DFT results

## Mg2Rh [P-3m1, No. 164]
MS1 results
formation energy from the elements: -0.4 eV/atom

## GeO8SnZr2 [I-4, No. 82]
DFT (PBEsol) results
formation energy from the elements: -2.6 eV/atom

## CuTi3 [P4/mmm, No. 123]
rMS-RPBEl results
formation energy from the elements: -0.1 eV/atom

## FH2K2Rb [I4/mmm, No. 139]
rSCAN results
formation energy from the elements: -1.1 eV/atom

## Mg2IrAl3 [R-3m]
DFT (PBEsol) results
formation energy from the elements: -0.4 eV/atom

## AsNa6PS8 [Pm, No. 6]
DFT (PBEsol) results
formation energy from the elements: -0.8 eV/atom

## CsGeSb [P3m1]
DFT (PBEsol) results
formation energy from the elements: -0.3 eV/atom

## PbLaAgSeTe2 [Cmcm]
HSE06 hybrid DFT results
formation energy from the elements: -1.0 eV/atom